First-principles data

Compound, System, Functional, Remark, Isotropic ⁶⁹Ga hyperfine coupling a [MHz], Axial ⁶⁹Ga hyperfine coupling b (A∥ = a + 2b) [MHz]
GaN, "Mn–O defect pair (Mn(Ga)–O(N)), charge 0, spin 5/2, about Cs symmetry, nucleus: Ga with 4 N at 1.92 to 1.96 Å, 3.17 Å from the atom with the most spin, mean of 2 alike", r2SCAN on HSE06 geometries, the isotropic part lacks core polarization; in a test radical the isotropic part was over 25% off the all-electron value, 9.23, 0.65